Calculated properties

Compound, Space group, System, Method, Remark, Result
CuNiSrSi(11-20) slab, P-6m2, t_film = 6.1 Å, HISS, -, density of states within about 0.2 eV of the Fermi level 0.563 states/eV per atom
GaIr2Ta(100) slab, I4/mmm, t_film = 6.0 Å, LDA, doubtful, density of states within about 0.2 eV of the Fermi level 0.923 states/eV per atom
PdPt4Fe5(110) slab, P4/mmm, t_film = 7.6 Å, LDA, -, density of states within about 0.2 eV of the Fermi level 1.141 states/eV per atom; spin polarisation near the Fermi level -63.05 %; largest spin moment on one atom 3.249 μB
AgRu5Y6(001) slab, Immm, t_film = 7.2 Å, HSE06, -, density of states within about 0.2 eV of the Fermi level 0.662 states/eV per atom
Y2ScAu, Imm2, "(010) surface, 5.1 Å film", PBEsol, -, density of states within about 0.2 eV of the Fermi level 1.984 states/eV per atom
RhCu, I41/amd, "(101) surface, 9.9 Å film", PBEsol, -, density of states within about 0.2 eV of the Fermi level 1.411 states/eV per atom
Cu6NiPt, C2/m, -, r²SCAN, -, density of states within about 0.2 eV of the Fermi level 0.391 states/eV per atom
MoLuRa2O6(110) slab, Fm-3m, t_film = 5.9 Å, r²SCAN, -, density of states within about 0.2 eV of the Fermi level 0.536 states/eV per atom
Mn4YSi2(110) slab, Cmmm, t_film = 14.7 Å, r²SCAN-L, -, density of states within about 0.2 eV of the Fermi level 0.825 states/eV per atom
RhLaSi(001) slab, P2_13, t_film = 12.7 Å, r²SCAN+D3(BJ)+SOC, -, density of states within about 0.2 eV of the Fermi level 0.554 states/eV per atom
Ni3W, P6_3/mmc, -, TM, -, density of states within about 0.2 eV of the Fermi level 0.965 states/eV per atom
Cu5Pd6Ge(010) slab, Cmmm, t_film = 6.3 Å, HSE06, doubtful, density of states within about 0.2 eV of the Fermi level 0.273 states/eV per atom
GaNi4Ta(010) slab, C2/m, t_film = 7.8 Å, r²SCAN, -, density of states within about 0.2 eV of the Fermi level 0.742 states/eV per atom
ordered LaIn0.25Ga0.75(11-20) slab, R-3m, t_film = 13.3 Å, HSE12s, doubtful: the cell's symmetry or starting geometry may have kept it from a lower structure, density of states within about 0.2 eV of the Fermi level 0.574 states/eV per atom
BiCa(110) slab, P4/mmm, t_film = 5.2 Å, LDA, -, density of states within about 0.2 eV of the Fermi level 1.170 states/eV per atom
Sc3GeN(101) slab, P4/mbm, t_film = 7.1 Å, N12, -, density of states within about 0.2 eV of the Fermi level 0.861 states/eV per atom
Rh3Ga2Al2, R-3m, "(0001) surface, 13.5 Å film", HISS+SOC, -, density of states within about 0.2 eV of the Fermi level 0.402 states/eV per atom
Zn2Ni4Y2La(010) slab, C2/m, t_film = 6.2 Å, HSE06, -, density of states within about 0.2 eV of the Fermi level 0.510 states/eV per atom
CuUAs2(100) slab, P4/nmm, t_film = 3.9 Å, PBEsol, -, density of states within about 0.2 eV of the Fermi level 1.757 states/eV per atom; spin polarisation near the Fermi level 89.37 %; largest spin moment on one atom 1.145 μB
In5N3As2, R-3m, -, r²SCAN+D4, -, density of states within about 0.2 eV of the Fermi level 0.241 states/eV per atom
In2Pt4LaCa(11-20) slab, P-6m2, t_film = 11.5 Å, HSE06, -, density of states within about 0.2 eV of the Fermi level 0.352 states/eV per atom
RuB, P63/mmc, "(10-10) surface, 9.8 Å film", SG4, -, density of states within about 0.2 eV of the Fermi level 0.431 states/eV per atom
Sn2Ga3PtCa3(10-10) slab, P-62m, t_film = 18.7 Å, HSE06, -, density of states within about 0.2 eV of the Fermi level 0.365 states/eV per atom
LaNiGe, P4/nmm, -, PBEsol, -, density of states within about 0.2 eV of the Fermi level 0.855 states/eV per atom